Simulation summary

Calculations on Si replacing Sb (site 1 of 2) in Ga7As5Sb2 (Cm) (1 in 6) with SG4 yield a calculated HOMO-LUMO energy gap ΔEHL of 0.000 eV. Calculations on Li substituting for Zn in ZnO2 (Pa-3) (1 in 16) with HSE yield a calculated HOMO-LUMO energy gap ΔEHL of 0.000 eV. With HSE, we obtain for a neutral vacancy on the Mo sublattice in a sheet of hafnium molybdate (33-atom cell) a calculated HOMO-LUMO energy gap ΔEHL of 2.150 eV. With DD-r²SCANH, we obtain for Mg replacing W in WBa2O5 (Pnma) (1 in 4) a calculated HOMO-LUMO energy gap ΔEHL of 1.450 eV, a net μ_spin per cell of 4 μ_B and a maximum site-projected spin moment of 0.976 μ_B. With r²SCAN, we obtain for a neutral B vacancy (3-fold site) in CaB2O4 (P1) (28-atom cell) a calculated HOMO-LUMO energy gap ΔEHL of 2.117 eV. With r²SCAN, we obtain for P replacing As (site 2 of 2) in In3N2As (P3m1) (1 in 6) a calculated HOMO-LUMO energy gap ΔEHL of 0.000 eV. With rev-vdW-DF2, we obtain for PtPdS4 (P21/c) a calculated HOMO-LUMO energy gap ΔEHL of 0.112 eV. Calculations on Fe replacing Ge in Ba2GeSe4 (P21/m) (1 in 4) with BLYP yield a calculated HOMO-LUMO energy gap ΔEHL of 0.201 eV.